compound, case, method, remark, IR intensity per cell with the field normal to the surface [km/mol]
otherwise H-terminated Si(110), "band of the bend of SiH bonded to three Si (4 modes per cell) at the reacting site after the step SiH3Cl(g) → SiH3* + Cl* (at two bonded surface atoms (bare Si and bare Si)), lateral cell size 1.3 nm²", rev-vdW-DF2, not checked against measurements; the product may have lower forms, 1.8
(101)-oriented alpha-cristobalite SiO2 with 4.9 Q3 Si-OH surface sites per nm², "band of the Si-O stretch of OH bonded to Si (mixed with the motion of the slab's own bonds; bend of OH bonded to Si; the higher in wavenumber of 2 such; one mode per cell), lateral cell size 1.6 nm²", r2SCAN+rVV10, not checked against measurements, 210